formula & space group & method & result \\
\hline
La3AuGa3Ge2 & P-62m & r2SCAN & mean Bader basin volume (La) 23.0 Å³; mean Bader basin volume (Au) 25.4 Å³; mean Bader basin volume (Ga) 20.5 Å³; mean Bader basin volume (Ge) 26.8 Å³ \\
B$_{2}$S$_{3}$ (diboron trisulfide) & R-3c, No. 167 & r2SCAN+rVV10 & mean Bader basin volume (B) 4.5 Å³; mean Bader basin volume (S) 26.8 Å³ \\
Ti3VFe8 & R3m & r2SCAN & mean Bader basin volume (Ti) 10.8 Å³; mean Bader basin volume (V) 12.2 Å³; mean Bader basin volume (Fe) 14.1 Å³ \\
Ta3WMo & C2/m & r2SCAN & mean Bader basin volume (Ta) 15.9 Å³; mean Bader basin volume (W) 19.4 Å³; mean Bader basin volume (Mo) 17.7 Å³ \\
Au$_{4}$YLa & P4/mmm, No. 123 & r2SCAN & mean Bader basin volume (La) 20.1 Å³; mean Bader basin volume (Y) 14.5 Å³; mean Bader basin volume (Au) 24.9 Å³ \\
InPd$_{5}$P & P4/mmm, No. 123 & r2SCAN & mean Bader basin volume (Pd) 16.3 Å³; mean Bader basin volume (In) 14.8 Å³; mean Bader basin volume (P) 12.5 Å³ \\
Ir$_{5}$Sc$_{2}$Si$_{3}$ & Cmc2$_{1}$, No. 36 & r2SCAN & mean Bader basin volume (Sc) 9.7 Å³; mean Bader basin volume (Ir) 20.3 Å³; mean Bader basin volume (Si) 9.4 Å³ \\
Bi$_{3}$MgLa & Pbcm, No. 57 & r2SCAN+rVV10 & mean Bader basin volume (La) 24.3 Å³; mean Bader basin volume (Mg) 8.2 Å³; mean Bader basin volume (Bi) 39.2 Å³ \\
Ga$_{2}$Cu$_{2}$La & I4/mmm, No. 139 & r2SCAN & mean Bader basin volume (La) 21.9 Å³; mean Bader basin volume (Cu) 17.2 Å³; mean Bader basin volume (Ga) 17.8 Å³ \\
ErBi$_2$O$_4$I & P4/mmm & r2SCAN & mean Bader basin volume (Er) 12.4 Å³; mean Bader basin volume (Bi) 20.3 Å³; mean Bader basin volume (O) 13.3 Å³; mean Bader basin volume (I) 39.8 Å³ \\
ZrScCS & P-3m1, No. 164 & r2SCAN & mean Bader basin volume (Sc) 9.9 Å³; mean Bader basin volume (Zr) 12.6 Å³; mean Bader basin volume (C) 16.7 Å³; mean Bader basin volume (S) 22.6 Å³ \\
Ga$_{2}$Cr$_{3}$Mo$_{3}$ & Pmm2, No. 25 & r2SCAN & mean Bader basin volume (Mo) 16.1 Å³; mean Bader basin volume (Cr) 12.1 Å³; mean Bader basin volume (Ga) 14.4 Å³ \\
ZnAg$_{7}$Mg$_{2}$Sb$_{2}$ & Cmmm, No. 65 & r2SCAN & mean Bader basin volume (Mg) 6.4 Å³; mean Bader basin volume (Ag) 20.3 Å³; mean Bader basin volume (Zn) 14.1 Å³; mean Bader basin volume (Sb) 31.2 Å³ \\
In$_{2}$Te$_{3}$ (diindium tritelluride) & P2$_{1}$/c, No. 14 & r2SCAN+rVV10 & mean Bader basin volume (In) 24.2 Å³; mean Bader basin volume (Te) 44.8 Å³ \\
Ti$_{6}$O$_{11}$(OH)$_{2}$ (hexatitanic acid) & C2/m, No. 12 & r2SCAN & mean Bader basin volume (Ti) 7.1 Å³; mean Bader basin volume (O) 15.0 Å³; mean Bader basin volume (H) 2.2 Å³ \\
ZnMgGe & P4/nmm, No. 129 & r2SCAN & mean Bader basin volume (Mg) 6.9 Å³; mean Bader basin volume (Zn) 15.5 Å³; mean Bader basin volume (Ge) 31.4 Å³ \\